Simulation summary

PBE run on trigonal Mg3La3TlGa2 (P3), neutral vacancy on the gallium sublattice (next to 3 La and 6 Mg), 27-atom supercell, referenced to the pure elements finished: formation energy = 2.09 eV
PBE run on GeBi2Se2Te2, neutral Bi vacancy (next to 3 Se and 3 Te) in a sheet, 28-atom cell, from the pure elements finished: formation energy = 1.35 eV
MACE-MPA-0 (machine-learned potential) run on MgCu2 Laves phase, neutral oxygen at an interstitial site, 24-atom cell, Mg-rich growth conditions finished: formation energy = -1.83 eV
PBEsol run on triclinic SiO2 (P1), neutral vacancy on the oxygen sublattice (site 4 of 8), 24-atom cell, Si-rich growth conditions finished: formation energy = 1.36 eV